DFT results

1. tetragonal BaLi2SbP (I4mm): r2SCAN (remark: doubtful: the gap is so narrow that the bands may be inverted) electron effective mass m* 0.40 m₀
2. Y2HfTiN2O4 (C2): WC electron effective mass m* 0.77 m₀
3. orthorhombic Rb2TeS2 (Cmc2_1): r2SCAN+D4 electron effective mass m* 0.56 m₀
4. tetragonal TaScSr2O6 (I4/m): r2SCAN electron effective mass m* 0.71 m₀